Calculated properties

crystal; space group; case; method; remark; D(E) averaged from about 0.2 eV below to about 0.2 eV above EF [states/eV per atom]
lanthanum yttrium telluride (LaYTe6); Amm2, no. 38; -; PBE+D3(BJ); doubtful; 0.250
ordered W0.5Mo0.5; Imma, no. 74; (0 1 0) surface plane, film thickness 8.9 Å; DFT-PBE; doubtful; 0.921